Task: estimate the r2SCAN result for K₂Cu₅(OH)₄Cl₈·2H₂O (Pc).
Answer: net moment 0.03 μB per atom